NbTi2Ge6 (space group C222), (001) facet, 20.2 Å film
functional: DFT (PBEsol)
vacuum work function: 4.1 eV

Pd2Co3Fe5 (space group P4/mmm), (101) facet, 8.1 Å film
functional: hybrid DFT (HSE06)
vacuum work function: 4.1 eV

ScGeTe, (100) film, about 10 Å thick (on the ordered crystal's own axes)
functional: SCAN+rVV10
vacuum work function: 4.5 eV

CuPt2SrSi2, (10-10) slab, about 11 Å thick (on the ordered crystal's own axes), with Co for the outermost Pt
functional: HSE12
remark: doubtful
vacuum work function: 4.3 eV